DFT results

We ran DFT (LDA) on S₃SeWZr (Pm) and found that its DOS within ~0.2 eV of EF is 0.558 states/eV per atom.
We ran r2SCAN+SOC on AsGeLa₄Te₂ (P2/m) (remark: doubtful: it includes the strain energy of another functional's geometry) and found that its ΔHf is -1.72 eV/atom.
When Mg2Hf2SbAs (Cmcm) is calculated with DFT-HSE06, the DOS within ~0.4 eV of EF is 0.362 states/eV per atom.
When Ba₂O₆PbSn (P4/mmm) is calculated with SevenNet-l3i5 (machine-learned potential), the mean atomic volume is 15.6 Å3/atom.
When CuO₆V₂ (Amm2) is calculated with DFT-r2SCAN, the net magnetic moment μ is 0.11 Bohr magnetons per atom.
When Ni₄UZn (F-43m) is calculated with DFT-PBEsol, the reflectance at 589 nm is 61.39 %, the index of refraction n for 589 nm light is 3.802, the Im(ñ) at 589 nm is 4.041, the index of refraction n for 193 nm light is 1.321 and the Im(ñ) at 193 nm is 2.493.
When Ca2Ta2O7 (Fd-3m) (+1% uniaxial strain along [110]) is calculated with PET-OMAD-S (machine-learned potential), the strain energy per atom is 0.965 meV/atom and the σ (uniaxial, tension positive) is 2.417 GPa.
When CdCu₇ (Fm-3m) (at 5 GPa) is calculated with DFT-r2SCAN, the DOS within ~0.2 eV of EF is 0.293 states/eV per atom.
When C₃Ge₄Si (Pmm2) (at 8 GPa) is calculated with r2SCAN+rVV10, the maximum distance from Si to its first-shell neighbors is 1.921 Å and the relative change in volume ΔV/V0 is -16.65 %.
When CLaSi₂W₂ (P4/mmm) is calculated with MACE-MPA-0 (machine-learned potential), the elastic stiffness coefficient c44 is 81.20 GPa, the ν_VRH is 0.295, the longitudinal sound speed in the polycrystalline material is 5.619 km s⁻¹, the vt (polycrystal) is 3.032 km s⁻¹ and the Debye temperature derived from elastic moduli is 395.9 K.
When Ba₂GeO₆Ta (P4/mmm) is calculated with DFT-PBEsol, the ΔHf is -2.67 eV/atom.
When Eu₃SnTe₅Zn (R3m) (+1.5% biaxial strain in the (0001) plane) is calculated with DFT-PBEsol (remark: doubtful: the average over energy may be far from the value at the Fermi level itself, and can even change the other way), the DOS within ~0.2 eV of EF is 1.372 states/eV per atom and the spin polarization ratio near the Fermi energy is 93.50 %.
We ran DFT-r2SCAN on a sheet of CdBr2 (on the lattice of CdCl2) and found that its conduction band minimum below the vacuum level is 3.40 eV.
When CoPdPt₂ (P4/mmm) is calculated with DFT-PBEsol, the lowest ω_opt(Γ) (< 0 if imaginary) is 86.09 cm⁻¹.
We ran DFT-PBEsol on Chevrel-phase Mo₆NpSe₈ (+1.5% biaxial strain in the (0001) plane) and found that its cell length a is 9.389 Å, its unit cell dimension c is 11.75 Å, its ρ_calc is 8.021 g cm⁻³, its average distance from each atom to its closest neighbor is 2.544 Å, its smallest first-neighbour distance of selenium is 2.503 Å and its maximum distance from Se to its first-shell neighbors is 3.044 Å. Measurements on unstrained Mo6NpSe8 (rhombohedral, R-3) find a = 9.45, c = 11.91 Å (hexagonal axes).
We ran PET-OMat-S (machine-learned potential) on BaCl₈SrZn₂ (I-4) and found that its ΔHf is -2.01 eV/atom.
We ran BEEF-vdW on Ga₅Sb₃Se₃ (Pmm2) and found that its mean atomic volume is 29.9 Å3/atom.
We ran BEEF-vdW on H₄Rb₂Zn (I4/mmm) and found that its conduction-band effective mass is 0.38 m_0.
When Fe₃Hf₄Mn (P4/mmm) (at 4 GPa) is calculated with DFT-r2SCAN, the theoretical band gap is 0.00 eV.
We ran DFT-r2SCAN on PbS₃Sn (P4/mbm) (remark: doubtful: the gap is so narrow that the bands may be inverted) and found that its conduction-band effective mass is 0.22 m_0.
We ran SevenNet-l3i5 (machine-learned potential) on Ag₆Si (R-3m) and found that its mean atomic volume is 17.7 Å3/atom.
We ran DFT-r2SCAN on AgAl₃Ga₃Sr (P4mm) (-1% biaxial strain in the (100) plane) and found that its strain energy per atom is 1.591 meV/atom and its ⟨σ∥⟩ (tension positive) is -1.342 GPa.
When Al₂As₅GaIn₂ (I-4m2) is calculated with DFT-PBEsol, the conduction-band effective mass is 0.04 m_0.
We ran optPBE-vdW on BaGa₅Ni₂ (Immm) and found that its mean atomic volume is 18.9 Å3/atom.